Relaxed structures from a DFT study of the etch step (*O)3Si(OH) + H2O(g) + H2O(g) → (*O)2Si(OH)2 + *OH + H2O(g) (H2O breaking the Si-O back bond, with a second H2O as the proton's relay) on α-quartz SiO2(10-10) with 7.6 vicinal silanols per nm²

They can include metastable forms, forms that only their symmetry keeps from distorting, and reference structures, such as a clean host or a free molecule. Many lattices were held, and may come from another functional. Learned potentials proposed many of the starting structures, and made any amorphous part.

A slab (24 H, 72 O and 30 Si atoms), relaxed in r2SCAN+rVV10 with the first 50 atoms held:
126
Lattice="11.1211 0 0 0.9374 11.7659 0 0 0 25" pbc="T T F"
O 2.27 1.44 6
O 9.13 3.794 6
O 4.869 6.147 6
O 11.729 8.5 6
O 7.468 10.853 6
H 9.507 0.821 6.15
H 1.326 1.627 6.058
H 5.245 3.174 6.15
H 8.186 3.98 6.058
H 0.985 5.527 6.15
H 3.925 6.333 6.058
H 7.845 7.88 6.15
H 10.785 8.686 6.058
H 3.584 10.234 6.15
H 6.524 11.04 6.058
O 10.154 1.363 6.607
O 5.893 3.716 6.607
O 1.633 6.069 6.607
O 8.493 8.422 6.607
O 4.232 10.776 6.607
Si 2.844 0.477 7.166
Si 9.704 2.83 7.166
Si 5.443 5.183 7.166
Si 1.182 7.536 7.166
Si 8.042 9.889 7.166
O 4.239 1.069 7.729
O 11.099 3.422 7.729
O 6.838 5.776 7.729
O 2.577 8.129 7.729
O 9.437 10.482 7.729
O 1.736 0.404 8.335
O 8.596 2.757 8.335
O 4.335 5.111 8.335
O 11.195 7.464 8.335
O 6.935 9.817 8.335
O 6.589 1.14 8.897
O 2.328 3.493 8.897
O 9.188 5.846 8.897
O 4.928 8.199 8.897
O 11.788 10.553 8.897
Si 5.005 1.33 9.123
Si 0.744 3.684 9.123
Si 7.604 6.037 9.123
Si 3.343 8.39 9.123
Si 10.203 10.743 9.123
Si 8.002 1.723 9.425
Si 3.741 4.076 9.425
Si 10.601 6.429 9.425
Si 6.34 8.782 9.425
Si 2.079 11.135 9.425
O 9.004 0.481 9.652
O 4.745 2.836 9.653
O 0.482 5.189 9.654
O 7.347 7.543 9.651
O 3.086 9.896 9.653
O 4.455 0.282 10.219
O 11.317 2.636 10.22
O 7.034 4.982 10.202
O 2.751 7.337 10.203
O 9.671 9.696 10.231
O 0.949 0.158 10.818
O 7.807 2.508 10.818
O 3.514 4.855 10.818
O 10.408 7.213 10.824
O 6.162 9.569 10.819
Si 0.615 1.628 11.405
Si 7.452 3.979 11.391
Si 3.206 6.337 11.389
Si 10.155 8.701 11.402
Si 5.833 11.042 11.398
O 4.578 6.939 11.998
O 8.767 4.572 12.123
O 11.528 9.259 12.061
O 7.171 11.616 12.114
O 1.933 2.19 12.158
O 10.464 1.509 12.394
O 6.192 3.843 12.388
O 4.593 10.924 12.421
O 2.024 6.231 12.483
O 8.979 8.639 12.506
O 6.96 6.997 13.087
O 11.146 4.646 13.262
O 4.282 2.308 13.407
Si 5.382 7.231 13.362
O 2.702 9.358 13.405
O 9.504 11.703 13.403
Si 6.977 0.194 13.506
Si 2.69 2.531 13.546
Si 9.572 4.891 13.483
Si 1.118 9.617 13.47
Si 8.345 7.646 13.614
Si 10.024 0.607 13.664
Si 5.742 2.965 13.675
Si 1.457 5.306 13.695
Si 4.169 9.991 13.68
O 5.218 8.774 13.822
O 0.892 11.164 13.849
O 6.776 1.743 13.894
O 9.361 6.434 13.924
O 2.454 4.066 13.961
O 4.861 6.254 14.544
O 2.176 1.526 14.732
O 9.047 3.915 14.691
O 11.633 8.67 14.664
O 7.346 10.991 14.7
H 8.111 3.97 14.95
H 5.496 4.775 14.937
H 10.718 8.807 14.939
H 7.891 9.421 14.906
O 10.172 1.482 15.015
H 1.242 1.566 14.998
H 9.754 2.37 15.008
O 5.903 3.874 15
H 1.058 7.067 14.997
O 8.194 8.482 15.003
O 4.353 10.872 15.028
H 6.407 11.06 14.956
H 3.902 11.743 15.037
O 1.363 6.14 15.066
H 4.338 6.728 15.269
O 3.763 7.714 16.337
H 6.976 8.143 16.414
H 4.596 7.918 16.817
H 3.155 7.289 16.949
O 6.344 8.094 17.154
H 6.788 7.573 17.828

A slab (24 H, 72 O and 30 Si atoms), relaxed in r2SCAN+rVV10 with the first 50 atoms held:
126
Lattice="11.1211 0 0 0.9374 11.7659 0 0 0 25" pbc="T T F"
O 2.27 1.44 6
O 9.13 3.794 6
O 4.869 6.147 6
O 11.729 8.5 6
O 7.468 10.853 6
H 9.507 0.821 6.15
H 1.326 1.627 6.058
H 5.245 3.174 6.15
H 8.186 3.98 6.058
H 0.985 5.527 6.15
H 3.925 6.333 6.058
H 7.845 7.88 6.15
H 10.785 8.686 6.058
H 3.584 10.234 6.15
H 6.524 11.04 6.058
O 10.154 1.363 6.607
O 5.893 3.716 6.607
O 1.633 6.069 6.607
O 8.493 8.422 6.607
O 4.232 10.776 6.607
Si 2.844 0.477 7.166
Si 9.704 2.83 7.166
Si 5.443 5.183 7.166
Si 1.182 7.536 7.166
Si 8.042 9.889 7.166
O 4.239 1.069 7.729
O 11.099 3.422 7.729
O 6.838 5.776 7.729
O 2.577 8.129 7.729
O 9.437 10.482 7.729
O 1.736 0.404 8.335
O 8.596 2.757 8.335
O 4.335 5.111 8.335
O 11.195 7.464 8.335
O 6.935 9.817 8.335
O 6.589 1.14 8.897
O 2.328 3.493 8.897
O 9.188 5.846 8.897
O 4.928 8.199 8.897
O 11.788 10.553 8.897
Si 5.005 1.33 9.123
Si 0.744 3.684 9.123
Si 7.604 6.037 9.123
Si 3.343 8.39 9.123
Si 10.203 10.743 9.123
Si 8.002 1.723 9.425
Si 3.741 4.076 9.425
Si 10.601 6.429 9.425
Si 6.34 8.782 9.425
Si 2.079 11.135 9.425
O 4.751 2.843 9.644
O 3.083 9.895 9.65
O 9.006 0.481 9.653
O 0.482 5.188 9.656
O 7.343 7.54 9.658
O 11.322 2.627 10.206
O 7.066 4.983 10.223
O 2.743 7.332 10.18
O 9.656 9.683 10.213
O 4.478 0.307 10.281
O 0.975 0.164 10.82
O 7.818 2.502 10.822
O 3.497 4.854 10.819
O 10.403 7.2 10.826
O 6.128 9.581 10.806
Si 0.732 1.662 11.377
Si 7.52 3.98 11.401
Si 3.209 6.348 11.359
Si 10.195 8.706 11.371
Si 5.863 11.045 11.471
O 4.631 6.912 11.912
O 11.599 9.269 11.932
O 2.11 2.252 11.996
O 7.297 11.576 12.049
O 8.881 4.527 12.092
O 6.294 3.87 12.448
O 10.684 1.617 12.482
O 2.04 6.344 12.466
O 9.087 8.64 12.545
O 4.793 10.937 12.67
O 7.132 6.812 12.863
O 2.846 9.359 13.05
O 11.268 4.611 13.244
Si 5.583 7.123 13.165
O 9.665 11.762 13.188
Si 1.284 9.607 13.288
Si 7.136 0.17 13.415
O 4.374 2.297 13.391
Si 2.798 2.628 13.413
Si 9.687 4.833 13.456
Si 8.433 7.548 13.534
O 5.617 8.791 13.461
Si 10.165 0.593 13.618
Si 5.837 2.926 13.692
Si 1.548 5.348 13.655
O 2.659 4.188 13.773
O 1.012 11.127 13.76
O 6.87 1.699 13.869
O 9.468 6.379 13.907
Si 4.161 9.909 13.885
H 6.323 8.928 14.143
O 5.061 6.39 14.51
O 0.743 8.657 14.525
O 2.115 1.751 14.608
O 7.631 10.932 14.624
H 2.659 0.226 14.705
O 9.169 3.847 14.657
H 1.173 1.823 14.833
O 7.921 8.356 14.848
H 8.245 3.926 14.945
H 8.038 9.342 14.85
O 10.231 1.371 15.039
H 9.815 2.26 15.037
O 5.98 3.807 15.043
H 5.587 4.702 15.018
H 1.188 7.061 14.987
H 4.544 7.054 15.038
O 3.889 11.102 15.002
O 1.447 6.121 15.055
H 11.191 9.05 15.087
O 4.109 8.756 15.203
H 7.069 11.317 15.372
H 3.513 9.066 15.892
H 5.158 11.572 16.015
O 5.088 0.116 16.379
H 6.052 11.636 17.307

A slab (24 H, 72 O and 30 Si atoms), relaxed in r2SCAN+rVV10 with the first 50 atoms held:
126
Lattice="11.1211 0 0 0.9374 11.7659 0 0 0 25" pbc="T T F"
O 2.27 1.44 6
O 9.13 3.794 6
O 4.869 6.147 6
O 11.729 8.5 6
O 7.468 10.853 6
H 9.507 0.821 6.15
H 1.326 1.627 6.058
H 5.245 3.174 6.15
H 8.186 3.98 6.058
H 0.985 5.527 6.15
H 3.925 6.333 6.058
H 7.845 7.88 6.15
H 10.785 8.686 6.058
H 3.584 10.234 6.15
H 6.524 11.04 6.058
O 10.154 1.363 6.607
O 5.893 3.716 6.607
O 1.633 6.069 6.607
O 8.493 8.422 6.607
O 4.232 10.776 6.607
Si 2.844 0.477 7.166
Si 9.704 2.83 7.166
Si 5.443 5.183 7.166
Si 1.182 7.536 7.166
Si 8.042 9.889 7.166
O 4.239 1.069 7.729
O 11.099 3.422 7.729
O 6.838 5.776 7.729
O 2.577 8.129 7.729
O 9.437 10.482 7.729
O 1.736 0.404 8.335
O 8.596 2.757 8.335
O 4.335 5.111 8.335
O 11.195 7.464 8.335
O 6.935 9.817 8.335
O 6.589 1.14 8.897
O 2.328 3.493 8.897
O 9.188 5.846 8.897
O 4.928 8.199 8.897
O 11.788 10.553 8.897
Si 5.005 1.33 9.123
Si 0.744 3.684 9.123
Si 7.604 6.037 9.123
Si 3.343 8.39 9.123
Si 10.203 10.743 9.123
Si 8.002 1.723 9.425
Si 3.741 4.076 9.425
Si 10.601 6.429 9.425
Si 6.34 8.782 9.425
Si 2.079 11.135 9.425
O 4.752 2.844 9.645
O 9.005 0.481 9.654
O 0.482 5.188 9.657
O 7.342 7.54 9.658
O 3.082 9.895 9.651
O 11.309 2.626 10.199
O 7.068 4.984 10.227
O 2.752 7.33 10.182
O 9.662 9.684 10.218
O 4.48 0.309 10.282
O 0.97 0.163 10.819
O 7.814 2.501 10.823
O 3.495 4.85 10.82
O 10.405 7.2 10.826
O 6.13 9.586 10.803
Si 0.706 1.658 11.373
Si 7.528 3.981 11.402
Si 3.221 6.348 11.361
Si 10.203 8.706 11.374
Si 5.867 11.048 11.471
O 4.649 6.894 11.913
O 11.611 9.262 11.934
O 2.075 2.258 11.999
O 8.894 4.523 12.084
O 7.303 11.578 12.051
O 10.647 1.602 12.466
O 6.312 3.876 12.464
O 2.051 6.354 12.468
O 9.095 8.642 12.549
O 4.797 10.947 12.67
O 7.147 6.809 12.871
O 2.854 9.355 13.071
O 11.285 4.606 13.231
Si 5.596 7.126 13.167
O 9.647 11.76 13.249
O 4.359 2.287 13.347
Si 1.289 9.602 13.295
Si 7.112 0.161 13.436
Si 2.786 2.636 13.401
Si 9.706 4.834 13.444
O 5.625 8.795 13.434
Si 8.448 7.548 13.54
Si 10.162 0.589 13.629
Si 5.814 2.922 13.679
Si 1.558 5.354 13.651
O 2.676 4.198 13.763
O 1.012 11.125 13.756
O 6.837 1.693 13.894
O 9.486 6.375 13.9
Si 4.17 9.926 13.893
H 6.326 8.96 14.11
O 5.066 6.408 14.518
O 0.734 8.653 14.524
O 2.117 1.777 14.617
O 9.194 3.844 14.648
O 7.564 10.926 14.63
H 2.638 0.24 14.688
H 1.171 1.83 14.837
O 7.944 8.338 14.864
H 8.041 9.321 14.89
O 10.272 1.384 15.039
H 9.855 2.272 15.038
H 8.281 3.938 14.957
H 5.512 4.682 15.022
H 1.188 7.059 14.994
O 3.878 11.125 14.997
O 5.885 3.779 15.053
O 1.445 6.118 15.054
H 4.585 7.091 15.056
H 11.218 9.064 15.116
O 4.169 8.794 15.221
H 7.026 11.351 15.378
H 3.661 9.143 15.958
H 5.162 11.676 16.031
O 5.091 0.147 16.44
H 5.09 1.105 16.543

A slab (24 H, 72 O and 30 Si atoms), relaxed in r2SCAN+rVV10 with the first 50 atoms held:
126
Lattice="11.1211 0 0 0.9374 11.7659 0 0 0 25" pbc="T T F"
O 2.27 1.44 6
O 9.13 3.794 6
O 4.869 6.147 6
O 11.729 8.5 6
O 7.468 10.853 6
H 9.507 0.821 6.15
H 1.326 1.627 6.058
H 5.245 3.174 6.15
H 8.186 3.98 6.058
H 0.985 5.527 6.15
H 3.925 6.333 6.058
H 7.845 7.88 6.15
H 10.785 8.686 6.058
H 3.584 10.234 6.15
H 6.524 11.04 6.058
O 10.154 1.363 6.607
O 5.893 3.716 6.607
O 1.633 6.069 6.607
O 8.493 8.422 6.607
O 4.232 10.776 6.607
Si 2.844 0.477 7.166
Si 9.704 2.83 7.166
Si 5.443 5.183 7.166
Si 1.182 7.536 7.166
Si 8.042 9.889 7.166
O 4.239 1.069 7.729
O 11.099 3.422 7.729
O 6.838 5.776 7.729
O 2.577 8.129 7.729
O 9.437 10.482 7.729
O 1.736 0.404 8.335
O 8.596 2.757 8.335
O 4.335 5.111 8.335
O 11.195 7.464 8.335
O 6.935 9.817 8.335
O 6.589 1.14 8.897
O 2.328 3.493 8.897
O 9.188 5.846 8.897
O 4.928 8.199 8.897
O 11.788 10.553 8.897
Si 5.005 1.33 9.123
Si 0.744 3.684 9.123
Si 7.604 6.037 9.123
Si 3.343 8.39 9.123
Si 10.203 10.743 9.123
Si 8.002 1.723 9.425
Si 3.741 4.076 9.425
Si 10.601 6.429 9.425
Si 6.34 8.782 9.425
Si 2.079 11.135 9.425
O 9.01 0.484 9.647
O 4.754 2.845 9.643
O 0.48 5.186 9.657
O 7.339 7.54 9.665
O 3.077 9.893 9.658
O 11.319 2.628 10.211
O 7.083 4.991 10.248
O 2.803 7.33 10.191
O 9.655 9.69 10.211
O 4.439 0.318 10.277
O 0.976 0.163 10.826
O 7.807 2.49 10.821
O 3.488 4.848 10.817
O 10.42 7.212 10.816
O 6.073 9.602 10.781
Si 0.7 1.654 11.388
Si 7.523 3.964 11.417
Si 3.247 6.346 11.376
Si 10.086 8.685 11.391
Si 5.784 11.036 11.462
O 2.073 2.251 12.03
O 4.662 6.815 12.015
O 8.921 4.453 12.086
O 11.408 9.257 12.132
O 7.147 11.597 12.129
O 6.279 3.804 12.446
O 1.983 6.425 12.388
O 8.823 8.558 12.383
O 10.648 1.592 12.486
O 4.637 10.933 12.619
O 8.597 0.041 13.134
O 7.179 6.484 13.15
Si 5.663 7.084 13.248
O 11.322 4.574 13.313
O 6.049 8.653 13.311
Si 2.741 2.773 13.407
Si 9.728 4.872 13.421
O 2.627 9.445 13.416
Si 7.026 0.158 13.475
O 4.282 2.307 13.496
Si 8.422 7.502 13.545
Si 1.02 9.618 13.522
Si 10.005 0.651 13.638
O 2.774 4.364 13.62
Si 1.565 5.439 13.601
Si 5.777 2.932 13.721
O 9.655 6.456 13.711
Si 3.843 10.399 13.932
O 11.908 11.162 13.912
O 6.756 1.679 13.969
H 5.877 9.042 14.198
O 5.03 6.431 14.611
O 1.852 2.186 14.662
H 0.907 2.398 14.723
O 9.129 4.021 14.69
O 11.606 8.65 14.728
O 7.576 10.914 14.692
H 2.042 0.669 14.77
H 4.103 6.594 14.832
H 8.194 4.145 14.919
H 10.658 8.632 14.938
H 8.063 9.218 14.926
O 3.448 11.585 14.945
O 9.974 1.502 15.008
H 9.567 2.394 14.978
H 5.556 4.752 15.007
O 1.591 6.218 15.006
H 1.165 7.103 15.028
O 8.388 8.292 14.959
O 5.917 3.842 15.055
O 4.675 9.514 15.069
H 6.951 11.31 15.356
H 3.995 0.372 15.862
H 4.669 9.939 15.934
O 4.859 0.287 16.316
H 5.108 1.173 16.602

A slab (24 H, 72 O and 30 Si atoms), relaxed in r2SCAN+rVV10 with the first 50 atoms held:
126
Lattice="11.1211 0 0 0.9374 11.7659 0 0 0 25" pbc="T T F"
O 2.27 1.44 6
O 9.13 3.794 6
O 4.869 6.147 6
O 11.729 8.5 6
O 7.468 10.853 6
H 9.507 0.821 6.15
H 1.326 1.627 6.058
H 5.245 3.174 6.15
H 8.186 3.98 6.058
H 0.985 5.527 6.15
H 3.925 6.333 6.058
H 7.845 7.88 6.15
H 10.785 8.686 6.058
H 3.584 10.234 6.15
H 6.524 11.04 6.058
O 10.154 1.363 6.607
O 5.893 3.716 6.607
O 1.633 6.069 6.607
O 8.493 8.422 6.607
O 4.232 10.776 6.607
Si 2.844 0.477 7.166
Si 9.704 2.83 7.166
Si 5.443 5.183 7.166
Si 1.182 7.536 7.166
Si 8.042 9.889 7.166
O 4.239 1.069 7.729
O 11.099 3.422 7.729
O 6.838 5.776 7.729
O 2.577 8.129 7.729
O 9.437 10.482 7.729
O 1.736 0.404 8.335
O 8.596 2.757 8.335
O 4.335 5.111 8.335
O 11.195 7.464 8.335
O 6.935 9.817 8.335
O 6.589 1.14 8.897
O 2.328 3.493 8.897
O 9.188 5.846 8.897
O 4.928 8.199 8.897
O 11.788 10.553 8.897
Si 5.005 1.33 9.123
Si 0.744 3.684 9.123
Si 7.604 6.037 9.123
Si 3.343 8.39 9.123
Si 10.203 10.743 9.123
Si 8.002 1.723 9.425
Si 3.741 4.076 9.425
Si 10.601 6.429 9.425
Si 6.34 8.782 9.425
Si 2.079 11.135 9.425
O 9.008 0.484 9.651
O 4.74 2.833 9.656
O 0.484 5.189 9.653
O 7.348 7.544 9.651
O 3.085 9.896 9.651
O 4.479 0.281 10.232
O 11.328 2.636 10.223
O 7.008 4.98 10.186
O 2.779 7.34 10.217
O 9.656 9.697 10.227
O 0.969 0.162 10.819
O 7.784 2.506 10.813
O 3.528 4.859 10.819
O 10.383 7.208 10.82
O 6.148 9.56 10.824
Si 0.634 1.632 11.406
Si 7.411 3.975 11.376
Si 3.201 6.332 11.404
Si 10.105 8.69 11.408
Si 5.923 11.054 11.395
O 7.315 11.596 12.024
O 8.717 4.565 12.112
O 4.523 6.906 12.128
O 11.48 9.232 12.064
O 1.954 2.196 12.166
O 10.486 1.519 12.394
O 6.143 3.84 12.367
O 1.959 6.206 12.433
O 8.933 8.63 12.508
O 4.778 11.007 12.528
O 6.942 7.014 13.1
O 2.749 9.409 13.121
O 11.096 4.585 13.201
Si 1.168 9.614 13.398
O 9.571 11.707 13.428
Si 7.044 0.183 13.457
O 4.272 2.332 13.479
Si 9.528 4.867 13.467
Si 5.386 7.233 13.451
Si 2.679 2.548 13.569
Si 1.379 5.276 13.623
Si 4.159 10.007 13.635
Si 10.094 0.596 13.667
Si 5.758 2.956 13.67
Si 8.34 7.646 13.657
O 6.79 1.728 13.823
O 0.985 11.169 13.801
O 9.356 6.41 13.895
O 5.145 8.765 13.92
O 2.417 4.091 13.973
O 11.784 8.697 14.644
O 7.367 10.994 14.635
O 9.04 3.872 14.671
O 4.982 6.235 14.668
O 2.134 1.559 14.756
H 0.865 7.091 14.823
H 6.464 11.152 14.942
O 10.285 1.478 15.014
H 1.186 1.6 14.989
H 9.833 2.351 15.017
O 6.001 3.839 15.002
H 8.108 3.915 14.954
H 5.633 4.757 14.963
O 1.208 6.165 14.969
H 7.886 9.344 15.019
O 4.066 10.829 15.039
H 3.7 11.745 14.98
O 8.155 8.408 15.055
H 4.364 6.494 15.396
H 1.138 8.967 15.491
H 2.422 6.362 16.091
H 2.911 9.901 16.294
O 3.218 6.676 16.598
O 2.227 9.312 16.661
H 2.685 8.471 16.838
H 3.331 6.077 17.343

A slab (24 H, 72 O and 30 Si atoms), relaxed in r2SCAN+rVV10 with the first 50 atoms held:
126
Lattice="11.1211 0 0 0.9374 11.7659 0 0 0 25" pbc="T T F"
O 2.27 1.44 6
O 9.13 3.794 6
O 4.869 6.147 6
O 11.729 8.5 6
O 7.468 10.853 6
H 9.507 0.821 6.15
H 1.326 1.627 6.058
H 5.245 3.174 6.15
H 8.186 3.98 6.058
H 0.985 5.527 6.15
H 3.925 6.333 6.058
H 7.845 7.88 6.15
H 10.785 8.686 6.058
H 3.584 10.234 6.15
H 6.524 11.04 6.058
O 10.154 1.363 6.607
O 5.893 3.716 6.607
O 1.633 6.069 6.607
O 8.493 8.422 6.607
O 4.232 10.776 6.607
Si 2.844 0.477 7.166
Si 9.704 2.83 7.166
Si 5.443 5.183 7.166
Si 1.182 7.536 7.166
Si 8.042 9.889 7.166
O 4.239 1.069 7.729
O 11.099 3.422 7.729
O 6.838 5.776 7.729
O 2.577 8.129 7.729
O 9.437 10.482 7.729
O 1.736 0.404 8.335
O 8.596 2.757 8.335
O 4.335 5.111 8.335
O 11.195 7.464 8.335
O 6.935 9.817 8.335
O 6.589 1.14 8.897
O 2.328 3.493 8.897
O 9.188 5.846 8.897
O 4.928 8.199 8.897
O 11.788 10.553 8.897
Si 5.005 1.33 9.123
Si 0.744 3.684 9.123
Si 7.604 6.037 9.123
Si 3.343 8.39 9.123
Si 10.203 10.743 9.123
Si 8.002 1.723 9.425
Si 3.741 4.076 9.425
Si 10.601 6.429 9.425
Si 6.34 8.782 9.425
Si 2.079 11.135 9.425
O 0.484 5.19 9.65
O 9.004 0.482 9.654
O 4.746 2.835 9.655
O 7.346 7.542 9.656
O 3.082 9.895 9.653
O 4.414 0.275 10.197
O 11.327 2.642 10.236
O 7.022 4.974 10.184
O 2.796 7.346 10.237
O 9.667 9.692 10.216
O 0.944 0.16 10.82
O 7.803 2.504 10.819
O 3.531 4.853 10.82
O 10.434 7.222 10.821
O 6.129 9.562 10.816
Si 0.627 1.631 11.423
Si 7.493 3.993 11.368
Si 3.231 6.326 11.415
Si 10.131 8.703 11.397
Si 5.759 11.029 11.382
O 8.846 4.603 12.012
O 4.586 6.877 12.104
O 11.47 9.28 12.114
O 7.072 11.625 12.107
O 1.947 2.188 12.174
O 10.487 1.513 12.432
O 6.3 3.911 12.439
O 8.901 8.625 12.429
O 4.509 10.881 12.395
O 2.013 6.206 12.473
O 6.962 7.042 13.236
O 9.454 11.651 13.23
O 4.333 2.388 13.264
O 11.152 4.585 13.254
Si 9.583 4.902 13.414
Si 6.945 0.17 13.46
Si 2.749 2.543 13.536
Si 5.374 7.223 13.472
O 2.612 9.375 13.501
Si 1.023 9.631 13.542
Si 9.922 0.594 13.636
Si 8.396 7.673 13.632
Si 5.788 2.975 13.657
Si 1.446 5.271 13.674
Si 4.102 9.997 13.693
O 9.434 6.452 13.833
O 6.787 1.722 13.861
O 5.123 8.765 13.884
O 11.908 11.174 13.95
O 2.47 4.071 13.989
O 8.952 3.955 14.596
O 2.34 1.52 14.723
O 4.909 6.248 14.676
O 11.518 8.668 14.715
O 7.361 10.97 14.676
H 9.399 2.383 14.875
H 8.029 4.091 14.874
H 0.846 7.039 14.9
H 6.427 11.026 14.946
H 2.987 0.039 14.987
O 9.772 1.473 14.989
O 5.911 3.825 15.024
H 5.511 4.73 14.999
O 1.281 6.163 15.018
O 8.48 8.52 15.011
H 10.579 8.77 14.953
H 8.05 9.404 15
O 4.313 10.891 15.025
H 4.357 6.639 15.424
H 1.744 1.8 15.485
H 2.531 6.77 16.133
H 10.997 1.799 16.178
O 3.352 7.136 16.526
O 0.699 2.119 16.609
H 3.23 8.091 16.552
H 0.788 1.636 17.435

A slab (24 H, 72 O and 30 Si atoms), relaxed in r2SCAN+rVV10 with the first 50 atoms held:
126
Lattice="11.1211 0 0 0.9374 11.7659 0 0 0 25" pbc="T T F"
O 2.27 1.44 6
O 9.13 3.794 6
O 4.869 6.147 6
O 11.729 8.5 6
O 7.468 10.853 6
H 9.507 0.821 6.15
H 1.326 1.627 6.058
H 5.245 3.174 6.15
H 8.186 3.98 6.058
H 0.985 5.527 6.15
H 3.925 6.333 6.058
H 7.845 7.88 6.15
H 10.785 8.686 6.058
H 3.584 10.234 6.15
H 6.524 11.04 6.058
O 10.154 1.363 6.607
O 5.893 3.716 6.607
O 1.633 6.069 6.607
O 8.493 8.422 6.607
O 4.232 10.776 6.607
Si 2.844 0.477 7.166
Si 9.704 2.83 7.166
Si 5.443 5.183 7.166
Si 1.182 7.536 7.166
Si 8.042 9.889 7.166
O 4.239 1.069 7.729
O 11.099 3.422 7.729
O 6.838 5.776 7.729
O 2.577 8.129 7.729
O 9.437 10.482 7.729
O 1.736 0.404 8.335
O 8.596 2.757 8.335
O 4.335 5.111 8.335
O 11.195 7.464 8.335
O 6.935 9.817 8.335
O 6.589 1.14 8.897
O 2.328 3.493 8.897
O 9.188 5.846 8.897
O 4.928 8.199 8.897
O 11.788 10.553 8.897
Si 5.005 1.33 9.123
Si 0.744 3.684 9.123
Si 7.604 6.037 9.123
Si 3.343 8.39 9.123
Si 10.203 10.743 9.123
Si 8.002 1.723 9.425
Si 3.741 4.076 9.425
Si 10.601 6.429 9.425
Si 6.34 8.782 9.425
Si 2.079 11.135 9.425
O 9.004 0.482 9.654
O 4.744 2.835 9.654
O 0.482 5.188 9.653
O 7.347 7.544 9.652
O 3.086 9.897 9.652
O 4.455 0.282 10.221
O 11.323 2.635 10.221
O 7.026 4.981 10.196
O 2.77 7.341 10.217
O 9.66 9.693 10.222
O 0.953 0.155 10.819
O 7.797 2.508 10.817
O 3.521 4.857 10.818
O 10.41 7.213 10.822
O 6.153 9.566 10.821
Si 0.624 1.628 11.404
Si 7.442 3.98 11.386
Si 3.215 6.335 11.403
Si 10.143 8.7 11.396
Si 5.849 11.045 11.395
O 4.578 6.922 12.047
O 11.515 9.272 12.047
O 8.756 4.573 12.114
O 7.201 11.615 12.087
O 1.949 2.178 12.156
O 10.478 1.513 12.398
O 6.179 3.856 12.382
O 4.629 10.943 12.449
O 2.023 6.222 12.487
O 8.967 8.633 12.494
O 6.967 7.009 13.125
O 11.143 4.618 13.22
O 4.291 2.3 13.416
Si 5.391 7.222 13.408
O 2.697 9.359 13.356
O 9.525 11.701 13.396
Si 7.002 0.205 13.479
Si 2.699 2.522 13.547
Si 9.574 4.884 13.468
Si 1.111 9.614 13.455
Si 8.365 7.65 13.633
Si 10.042 0.607 13.666
Si 5.75 2.97 13.671
Si 1.44 5.285 13.682
Si 4.157 9.981 13.664
O 0.909 11.162 13.849
O 6.799 1.754 13.854
O 9.384 6.429 13.904
O 5.201 8.772 13.853
O 2.447 4.054 13.963
O 4.903 6.257 14.611
O 11.634 8.663 14.645
O 2.185 1.506 14.73
O 9.061 3.904 14.676
O 7.351 11.016 14.677
H 10.72 8.794 14.931
H 7.94 9.41 14.933
H 6.414 11.125 14.909
O 10.194 1.479 15.018
H 1.254 1.56 15.005
H 9.776 2.37 15.011
O 5.918 3.859 15.004
H 8.132 3.964 14.957
H 5.518 4.765 14.967
H 1.022 7.045 14.973
O 8.269 8.488 15.016
O 4.293 10.848 15.041
H 3.855 11.732 15.042
O 1.298 6.109 15.053
H 4.285 6.694 15.289
O 3.463 7.579 16.24
H 5.059 9.877 16.528
H 2.815 7.104 16.768
H 4.085 8.076 16.82
H 6.204 8.873 16.752
O 5.386 9.201 17.146
